La-Sc compound La3Sc in Imm2, orthorhombic, (100)-oriented surface, 5.4 Å thin film by DFT (r2SCAN) → E_vac − E_F 2.8 eV
indium aluminum nitride In2AlN3 in Cmc2_1, orthorhombic by DFT-PBE → shear modulus (VRH average) 67.80 GPa, Young's modulus E in the Hill approximation 175.4 GPa
Br2Cl4LiNa5 in C2, monoclinic by DFT (LDA) (remark: doubtful) → orientationally averaged effective hole mass (harmonic average) 1.492 m₀
Ag-Au-Zn compound Ag7AuZn8 in Pm-3m, cubic by MACE-MPA-0 (machine-learned potential) → incompressibility 90 GPa
germanium disulphide, point defect In(Ge) in a sheet, In doping level: 25% by DFT-PBE → E_vac − E_F 6.1 eV
palladium niobium sulfide PdNb2S6 in C2/m, monoclinic, atomically thin sheet, 1 monolayer by PBE+D3(BJ) → mean nearest-neighbour distance 2.403 angstrom, vertical height h between the lowest and highest atoms 3.690 angstrom, lattice parameter a 3.236 angstrom, lattice constant b 18.03 angstrom
thorium monoantimonide, (001)-cut slab, approximately 13 Å thick, with Bi on the outermost Sb sites by r2SCAN+rVV10 → DOS near E_F (about ±0.2 eV) 0.636 states/eV per atom
calcium bromide chloride in P2/m, monoclinic by DFT-PBEsol → mean nearest-neighbour distance 2.768 angstrom, β angle of the conventional unit cell 94.43 degrees, average distance d_avg from Br to the 3 nearest atoms 2.867 angstrom, average distance d_avg from Cl to the 3 nearest atoms 2.728 angstrom
sodium platinum carbide Na2PtC2 in P-3m1, trigonal, (11-20)-oriented surface, 6.8 Å thin film by SCAN (remark: doubtful: it includes the strain energy of another functional's geometry) → specific surface energy 0.5 J/m2
niobium tungsten selenide NbWSe4 in P-6m2, hexagonal, point defect Cu(i)[0], biaxially strained by -2.4% in the (0001) plane, cell of 24 atoms by PBE+D3(BJ) (remark: doubtful) → DOS near E_F (about ±0.4 eV) 0.320 states/eV per atom
ZrTi2N3 in P-3m1, Ta substituting for Zr, 1 in 4 by DFT-PBE → lattice parameter a 3.081 angstrom, c-axis lattice parameter 7.544 angstrom, avg. dopant–NN distance (6 neighbors) 2.210 angstrom, change in average atomic volume -1.078 %
zirconium molybdenum iridium silicide ZrMoIr2Si2 in Pmn2_1, orthorhombic, (100)-oriented surface, 7.6 Å thin film by DFT-PBEsol → E_vac − E_F 4.6 eV
CNTiZr in P4mm, tetragonal by WC → DOS near E_F (about ±0.4 eV) 0.267 states/eV per atom
SiSn in F-43m by GFN1-xTB (tight binding) → volume per atom 27 Å³ per atom
heazlewoodite (trinickel disulphide), (0001)-oriented surface, 7.1 Å thin film by DFT-PBE → DOS near E_F (about ±0.2 eV) 1.143 states/eV per atom
MgTe in F-43m, (110) surface, 9.2 Å film by DFT (r2SCAN) → specific surface energy 0.4 J/m2
yttrium scandium aluminum oxide Y2ScAlO6 in P-6m2, hexagonal by WC (remark: doubtful: it includes the strain energy of another functional's geometry) → enthalpy of formation -3.6 eV/atom
ordered Hf0.75Zr0.25Se2 in P2/m, monoclinic, point defect V(Hf)[0] (site 1 of 3), 24-atom simulation cell, with respect to the elemental phases by DFT (LDA) (remark: doubtful: it includes the strain energy of another functional's geometry) → formation energy E_f 7.2 eV
Y2InCu in P4/mmm, neutral Cu vacancy, 32-atom cell by r2SCAN+SOC → DOS near E_F (about ±0.4 eV) 0.747 states/eV per atom
tantalum nitride Ta4N5 in I4/m, tetragonal, point defect V(Ta)[0], supercell of 36 atoms, under tantalum-rich conditions by DFT (r2SCAN) → formation energy E_f 2.1 eV
Bi2Sb4Se3Te6, atomically thin sheet by DFT-PBE → conduction band minimum below the vacuum level 4.5 eV
LiIrGa2 in Fm-3m by DFT (LDA) → DOS near E_F (about ±0.2 eV) 0.407 states/eV per atom, mean Fermi speed 7.809 10⁵ m/s
MoN in P63/mmc by DFT-PBE → enthalpy of formation -0.4 eV/atom [expt.: MoN (phase not stated): formation enthalpy = -17 kcal/mol, or -0.369 eV/atom]
tetragonal Fe2B in I4/mcm, (101) surface, 6.4 Å film by DFT-PBEsol → E_vac − E_F 4.4 eV [expt.: Fe2B (I4/mcm): work function = 3.3 eV]